Calculated properties

PBE gives GeCO4 (F-43m) a static εr of 7. PET-MAD-S 1.6 (machine-learned potential) gives SnPbP₂ (R3m) a cell volume per atom of 32 Å^3/atom. PBE predicts that Sn₂CoAu₅ (Pmm2) (pressure: 2.5 GPa) has a cell volume per atom of 18 Å^3/atom. PBE gives VHfO₄ (I4̄m2) a cell volume per atom of 13 Å^3/atom. PBE gives Ni₂CoSi₆ (I4/mmm) a lattice parameter a of 3.819 angstrom, a c lattice constant of 16.19 angstrom, a volumetric mass density of 4.848 g cm⁻³, a ⟨dNN⟩ of 2.325 angstrom, a smallest first-neighbour distance of cobalt of 2.321 angstrom and a maximum first-shell bond length around cobalt of 2.321 angstrom. LDA gives FeMn₃Si₄ (R3) (+4.5% shear, axes [0001] and [112̄0]) a density of electronic states g(E) within roughly 0.2 eV on either side of the Fermi level of 1.007 states/eV per atom, a ΔE vs. the undeformed cell of 9.501 meV per atom and a shear stress τ of 6.275 GPa. When NaI (Fm-3m) is measured, the band gap is 5.9 eV (300 K, Tl-activated scintillator). HSE06 gives NaI (Fm-3m) a calculated bandgap of 4.7 eV. r2SCAN predicts that Zr₅HfN₆ (P6̄m2) (under biaxial strain of +1.2% in the (101̄0) plane) has a density of electronic states g(E) within roughly 0.4 eV on either side of the Fermi level of 0.274 states/eV per atom, a ΔE vs. the undeformed cell of 5.901 meV per atom and an avg. in-plane stress (+ = tension) of 6.646 GPa. r2SCAN+D3(BJ) gives ordered MoS₁.₅Se₀.₅ (P3m1) a cell volume per atom of 18 Å^3/atom. HSE06@PBE gives HgPbSSe (R3m) (pressure: 2 GPa) a calculated bandgap of 0.9 eV. PET-OMat-S (machine-learned potential) predicts that IrCo3 (P-6m2) (+2% biaxial strain in the (0001) plane) has a ΔE vs. the undeformed cell of 12.80 meV per atom and an avg. in-plane stress (+ = tension) of 8.095 GPa. PET-MAD-S 1.6 (machine-learned potential) gives WIrS (Pmn2₁) (remark: doubtful: it relaxed to a cell whose proportions differ from the given one's by over 8%) a minimum optical phonon frequency ω_min at the Γ point (imaginary modes negative) of 75.35 cm-1. SevenNet-0 (machine-learned potential) predicts that TiSiO4 (F-43m) has an isotropic aggregate VP of 9.002 km/s, a transverse sound velocity vt of the polycrystalline aggregate of 3.631 km/s and a Debye temperature (elastic) of 444.6 K. LDA predicts that Al₄P₃N (Amm2) (remark: doubtful) has a Debye temperature (elastic) of 576.5 K. PBE predicts that InSc₂N₃ (P3̄m1) has a lattice parameter a of 3.246 angstrom, a c lattice constant of 15.82 angstrom, a volumetric mass density of 5.678 g cm⁻³ and a ⟨dNN⟩ of 2.282 angstrom. r2SCAN predicts that WSeS (P3̄m1) (uniaxially strained by +2.4% along [11̄00]) has an electron effective mass m* of 0.43 m₀.